Calculated properties

r²SCAN+rVV10 gives PaSbTe (P4/nmm) (no spin) a shear modulus of 40.2 GPa and a Young's modulus of 103 GPa.
DFT-r2SCAN predicts that LiCu2AsSe4 (I-4) has a volume of 21.9 Å³ per atom.
DFT-r2SCAN gives YFe2Be2 (I4/mmm) a magnetic moment of 0.76 μB per atom.
r²SCAN+rVV10 gives Gd2In (P6_3/mmc) a formation energy of -0.49 eV per atom.
AFQMC on cohesion (against r²SCAN) gives CaBe2N2 (I4/mcm) a correction by AFQMC to the cohesive energy of -0.16 eV per atom.
r²SCAN+U predicts that FeCO3 (C2/c) has a calculated least direct gap of 3.14 eV.
DFT-HSE06 predicts that KPbO2F (P4/mbm) has a calculated least direct gap of 0.62 eV.
DFT-r2SCAN predicts that VBN2 (C2/m) has a volume of 9.9 Å³ per atom.